Calculations on Au1 Mg3 Pt2 in P4/mmm with PET-OMAD-S (machine-learned potential) yield a minimum optical phonon frequency ω$_{min}$ at the Γ point (imaginary modes negative) of 60.79 cm^-1. With SOGGA, we obtain for ordered CdS$_{0.2}$Se$_{0.8}$ in I-4m2 an average volume per atom of 27.2 Å³ per atom. Calculations on ordered Sn$_{0.2}$Ge$_{0.8}$ in R3m (uniaxial [0001] strain of +1.6%) with r²SCAN yield a near-Fermi-level density of states (DOS, window half-width ≈ 0.2 eV) of 0.038 states/eV per atom, an E(ε) − E(0) of 2.552 meV per atom and a uniaxial stress σ (positive in tension) of 1.985 GPa. Calculations on N2 Y2 Zr1 in R-3m with rVV10 yield an E$_{form}$ of -1.41 eV per atom. Calculations on Cd3 In1 in Pm-3m with PBEsol yield an average volume per atom of 22.0 Å³ per atom. With PBEsol, we obtain for Al1 In2 P1 Sb2 in Cm (remark: doubtful: the gap is so narrow that the bands may be inverted) an electron band mass of 0.03 mₑ. Calculations on ordered SrSe$_{0.2}$S$_{0.6}$Te$_{0.2}$ in Cm with BEEF-vdW yield a theoretical band gap of 2.38 eV. Calculations on Ba2Ca2SiGeSe8 in Pm with MACE-MPA-0 (machine-learned potential) (remark: without LO-TO splitting) yield a maximum zone-center phonon frequency (no LO-TO splitting) of 431 cm^-1.